Compound & Symmetry & Case & Theory & Remark & Result \\
\hline
zinc and zirconium co-doped AlN, hexagonal BN-like polymorph with planarity enforced, 8.33% and 8.33% of cation sites respectively & - & lattice-matched in plane to wurtzite (0001), biaxially strained by -2%, one SQS supercell (Al40Zn4Zr4N48) & r2SCAN+rVV10 & - & effective coordination number of Al 3.3; mean bond length of Al 1.789 Å; effective coordination number of Zn 3.1; mean bond length of Zn 1.887 Å; effective coordination number of Zr 3.8; mean bond length of Zr 1.985 Å \\
wurtzite beryllium monoxide & - & (V(Be) + V(Be)) complex, lowest-energy configuration for each charge state & HSEsol & not checked against measurements & relaxation volume (charge 0) 4.2 Å³; slope of the formation energy with tensile biaxial strain in the (001) plane (charge 0) -84 meV/%; slope of the formation energy with tensile strain under uniaxial stress along [100] (charge 0, minimum over orientations) -73 meV/%; slope of the formation energy with tensile strain under uniaxial stress along [100] (charge 0, maximum over orientations) 32 meV/% \\
MgZn3Se4 & P-43m & interstitial Pd, an ordered alloy & DD-RSH-CAM & a lower state may be missing; this method missed its lab check & highest stable charge 2 e; lowest stable charge 0.00 e \\
SiH4* → SiH3* + H* on Si-terminated C54-TiSi2(111) with preadsorbed CH3 at 10.3 nm⁻² & - & in-plane cell area 1.36 nm² & harmonic transition-state theory on optB88-vdW//rev-vdW-DF2 & the same calculation in rev-vdW-DF2 missed its lab check on clean surfaces' barriers; the surface itself rearranges; the layer has a lower arrangement that the search missed; may include a further rebuilding of the surface & log10 of the forward rate constant in s⁻¹ (200 °C) -0.4; log10 of the forward rate constant in s⁻¹ (300 °C) 1.4; log10 of the forward rate constant in s⁻¹ (400 °C) 2.6 \\
CCCHC(O)CO on Rh(100) & - & - & rev-vdW-DF2 & - & shortest bond from adsorbate C to surface Rh 1.95 Å; shortest bond from adsorbate O to surface Rh 2.04 Å; longest C-C bond length within the adsorbate 1.51 Å; C-H bond length within the adsorbate 1.10 Å; longest C-O bond length within the adsorbate 1.30 Å \\
amorphous gallium-zinc oxide (2:1 Ga:Zn) & - & Ga atom (bonded to 4 O; 3.91 Å from the defect) at an O vacancy (charge 0; the missing O was bonded to 3 Ga; nearest metals Ga at 1.3 Å, Ga at 1.8 Å, Ga at 2.9 Å, Zn at 3.4 Å and Ga at 3.5 Å) & DFT (r2SCAN) & not checked against measurements; a learned potential made the glass; includes a lasting rearrangement of the glass; with the core hole its sign may differ & initial-state Ga 1s binding-energy shift (relative to its element's mean in the defect-free film) -0.01 eV; initial-state Ga 1s binding-energy shift (relative to the same atom without the defect) 0.08 eV \\
aqueous cleavage of the Si-O bond of SiF-O at a corner of the cube Si8O12, whose other corners bear H (a cluster model of SiO2) by HF2⁻ & - & microsolvated by 3 extra waters, 1 mol/L etchant, associative route & B3LYP-D4/C-PCM & this method missed its lab check & Gibbs energy rise at 25 °C (between the two points that set ωB97M-V's barrier) 62.3 kJ/mol \\
amorphous In-Ga oxide (In:Ga = 1:2) & - & Ga atom (bonded to 4 O; 2.70 Å from the defect) at an O vacancy holding one H (charge -1; as H on metal; the missing O was bonded to 3 Ga; nearest metals Ga at 1.9 Å, Ga at 2.1 Å, Ga at 2.4 Å, Ga at 2.7 Å and Ga at 3.4 Å) & DFT (r2SCAN) & such values missed their lab check; a learned potential made the glass; it may ionize in a larger cell; metals trap two of the electrons, and in HSE06 such forms are almost never as stable as charge +1 & quadrupole coupling C_Q of ⁷¹Ga -21.9 MHz; field-gradient asymmetry η 0.57 \\